PET-OMat-S (machine-learned potential) predicts that Co3MgCa4S8 in #42 has a ΔEf of -1.18 eV per atom.